First-principles data

crystal & symmetry & case & theory & computed minimum direct band gap [eV] \\
\hline
ScInN2 & C2/m & -2.25% biaxial strain in the (001) plane & RPBE & 1.643 \\